HSE06 + transition-state theory with r2SCAN prefactors predicts that interstitial fluorine in amorphous indium zinc oxide (In:Zn = 1:2) (site-averaged) (remark: a learned potential made the glass; not checked against measurements; a lower hop is often missed; one hop doesn't show how mobile it is) has a lg of the lowest-barrier F migration-hop rate in s⁻¹, charge -1, at 100 °C of -0.3, a lg of the lowest-barrier F migration-hop rate in s⁻¹, charge -1, at 250 °C of 3.5 and a lg of the lowest-barrier F migration-hop rate in s⁻¹, charge -1, at 400 °C of 5.6.
DD-PBE0 + transition-state theory with r2SCAN prefactors gives Cl on O's site in amorphous In-Zn oxide (In:Zn = 1:3) (mean over sites) (remark: a learned potential made the glass; not checked against measurements; a lower hop is often missed; one hop doesn't show how mobile it is) a lg of the lowest-barrier Cl migration-hop rate in s⁻¹, charge +1, at 100 °C of -14.0, a lg of the lowest-barrier Cl migration-hop rate in s⁻¹, charge +1, at 250 °C of -6.3 and a lg of the lowest-barrier Cl migration-hop rate in s⁻¹, charge +1, at 400 °C of -2.0.
r2SCAN + transition-state theory predicts that a-In-Ga-Zn-O (In:Ga:Zn = 1:1:2) containing an O_i defect (site-averaged) (remark: a learned potential made the glass; not checked against measurements; it may sooner change its charge at some sites; a lower hop is often missed) has a log10 of the lowest-barrier hop rate per second, charge -2, spare oxide ion moving on, at 100 °C of 1.8, a log10 of the lowest-barrier hop rate per second, charge -2, spare oxide ion moving on, at 250 °C of 5.1 and a log10 of the lowest-barrier hop rate per second, charge -2, spare oxide ion moving on, at 400 °C of 7.0.
HSE06 + transition-state theory with r2SCAN prefactors predicts that interstitial chlorine in amorphous InGaZnO<sub>4</sub> quenched at 3 K/ps (site-averaged) (remark: a learned potential made the glass; not checked against measurements; a lower hop is often missed; one hop doesn't show how mobile it is) has a lg of the lowest-barrier Cl migration-hop rate in s⁻¹, charge -1, at 100 °C of -3.0, a lg of the lowest-barrier Cl migration-hop rate in s⁻¹, charge -1, at 250 °C of 1.5 and a lg of the lowest-barrier Cl migration-hop rate in s⁻¹, charge -1, at 400 °C of 4.0.
r2SCAN + transition-state theory gives interstitial hydrogen in amorphous tin zinc oxide (Sn:Zn = 1:2) (site-averaged) (remark: a learned potential made the glass; not checked against measurements; only 6 of 18 sites gave a value; in r2SCAN it would probably ionise first at some sites) a log10 of the hop rate (s⁻¹) for the lowest-barrier jump of metal-bound H to form a hydroxyl, charge state -1, 100 °C of 3.7, a log10 of the hop rate (s⁻¹) for the lowest-barrier jump of metal-bound H to form a hydroxyl, charge state -1, 250 °C of 6.5 and a log10 of the hop rate (s⁻¹) for the lowest-barrier jump of metal-bound H to form a hydroxyl, charge state -1, 400 °C of 8.1.
DD-PBE0 + transition-state theory with r2SCAN prefactors predicts that H_O in a-InWO (In:W = 5:1) (site-averaged) (remark: a learned potential made the glass; not checked against measurements; in r2SCAN it would probably ionise first at some sites) has a log10 of the hop rate (s⁻¹) for the lowest-barrier jump of metal-bound H to form a hydroxyl, charge state +1, 100 °C of -1.8, a log10 of the hop rate (s⁻¹) for the lowest-barrier jump of metal-bound H to form a hydroxyl, charge state +1, 250 °C of 2.4 and a log10 of the hop rate (s⁻¹) for the lowest-barrier jump of metal-bound H to form a hydroxyl, charge state +1, 400 °C of 4.8.
DD-PBE0 + transition-state theory with r2SCAN prefactors gives an O vacancy in amorphous In-Ga-Zn oxide (In:Ga:Zn = 10:1:1) (mean over sites) (remark: a learned potential made the glass; not checked against measurements; only 11 of 28 sites gave a value; in r2SCAN it would probably ionise first at most sites; a larger cell would probably lower r2SCAN's barrier at most sites) a log10(rate/s⁻¹) at T = 100 °C, vacancy migration by the lowest-barrier single hop, charge 0 of -12.7 and a log10(rate/s⁻¹) at T = 400 °C, vacancy migration by the lowest-barrier single hop, charge 0 of -0.9.